Simulation summary

| Compound | Symmetry | System | Theory | Remark | Electron band mass [m0] |
|---|---|---|---|---|---|
| triclinic RbCl<sub>3</sub> | P-1 | - | DFT (LDA) | doubtful | 0.62 |
| tetragonal AgZnVO<sub>4</sub> | I-4 | - | HISS | - | 1.48 |
| tetragonal BaSr<sub>4</sub>Au<sub>2</sub>O<sub>8</sub> | I4/mmm | - | PBEsol+D3(BJ) | - | 0.53 |
| K2NaNbO4 | I-4 | - | DFT-HSE06 | - | 0.63 |
| tetragonal Cs<sub>2</sub>NaLaBr<sub>4</sub>Cl<sub>2</sub> | I4/mmm | - | DFT-PBEsol | doubtful | 1.70 |
| Ba2ThAg2Se5 | C2/m | - | HISS | - | 0.48 |
| Al2Se5 | C2/m | sheet, 4 layers | HSE06+D3 | - | 0.25 |
| rhombohedral Rb<sub>3</sub>Na<sub>2</sub>AuSb<sub>2</sub> | R-3m | - | HISS | - | 0.19 |